Computed values

Formula & Space group & Case & measured & Theory & Result \\
\hline
Li2MgNi2 & R-3m & - & - & GGA-PBEsol & bulk modulus 64 GPa \\
Ca4Ga2As2S3 & #166 & - & - & r²SCAN & shear modulus 44 GPa; Young's modulus 106 GPa \\
lithium gallium nitride (Li6Ga5N7) & #160 & (11-20) slab & - & r²SCAN & surface energy per unit area 1.3 J m⁻² \\
AgTeO3 & #11 & - & - & r²SCAN & shear modulus 38 GPa; Young's modulus 98 GPa \\
lanthanum titanium sulfide (LaTiS3) & #62 & (001) slab & - & r²SCAN & molecular NH3 adsorption energy (DFT, r2SCAN) -0.93 eV \\
K5As4 & C2/m & - & formation enthalpy -452.7 kJ/mol, or -0.5213 eV/atom (298 K) & GGA-PBEsol & E_form -0.4 eV/atom \\
NaCaScWO6 & #4 & neutral missing oxygen atom & - & r2SCAN+U & total magnetic moment change ΔM upon vacancy formation 2 Bohr magnetons \\
calcium magnesium telluride (Ca2MgTe3) & #36 & - & - & r2SCAN+rVV10 & density ρ 4.49 g/cm3; energy above the lowest-energy combination of other phases 41 meV atom⁻¹; cohesion energy 3.88 eV/atom \\